First-principles data

r²SCAN with spin–orbit coupling predicts that electrons in In2Te2Se (space group I41md) has a 600 K Seebeck coefficient when doped to 1e+18 carriers per cubic centimeter of -619 μV/K, a 600 K Seebeck coefficient when doped to 1e+19 carriers per cubic centimeter of -422 μV/K, a 600 K Seebeck coefficient when doped to 1e+20 carriers per cubic centimeter of -236 μV/K and a 600 K Seebeck coefficient when doped to 1e+21 carriers per cubic centimeter of -84 μV/K.
r²SCAN with spin–orbit coupling predicts that n-type carriers in AsGaSr (space group Pnma, No. 62) (remark: The undoped crystal's own electrons and holes change the coefficient by 10 μV/K or more up to 10²⁰ per cm³ at 300 K, up to 10²⁰ at 600 K and up to 10²⁰ at 900 K, and the second set's often at heavier doping and lower temperature too. Those values, of which some even have their sign reversed, hang on the overlap, and on giving electrons and holes the same relaxation time. r2SCAN can close a real gap. HSE06 gives these bands no gap) has a 600 K Seebeck coefficient when doped to 1e+18 carriers per cubic centimeter of 21 μV/K, a 600 K Seebeck coefficient when doped to 1e+19 carriers per cubic centimeter of 16 μV/K, a 600 K Seebeck coefficient when doped to 1e+20 carriers per cubic centimeter of -35 μV/K and a 600 K Seebeck coefficient when doped to 1e+21 carriers per cubic centimeter of -66 μV/K.